Computed values

* SrMgPt2Al (I-4m2): SevenNet-0 (machine-learned potential) (remark: without LO-TO splitting) highest optical phonon frequency at Γ 274 cm^-1
* Ir2 Mg1 Sn2 (P-3m1), -0.75% (11-20) biaxial strain: HSE06 (remark: without LO-TO splitting) highest optical phonon frequency at Γ 312 cm^-1
* Be4 Mg1 S1 Se4 (I-4m2): HSE06 (remark: without LO-TO splitting) highest optical phonon frequency at Γ 603 cm^-1
* CrIn4 (Im-3m): MACE-MPA-0 (machine-learned potential) (remark: without LO-TO splitting) highest optical phonon frequency at Γ 226 cm^-1
* Sn4TiS4Se6 (P3m1): CHGNet 0.3.0+D3(BJ) (machine-learned potential) (remark: without LO-TO splitting) highest optical phonon frequency at Γ 291 cm^-1
* Mg2Si2P3As (C2): r2SCAN+D4 (remark: without LO-TO splitting) highest optical phonon frequency at Γ 481 cm^-1
* Au5AgZn (P4/mmm): PET-OMAD-S (machine-learned potential) (remark: without LO-TO splitting) highest optical phonon frequency at Γ 215 cm^-1
* rock-salt ScSe (Fm-3m), +1.5% biaxial strain in the (110) plane: LDA (remark: without LO-TO splitting) highest optical phonon frequency at Γ 257 cm^-1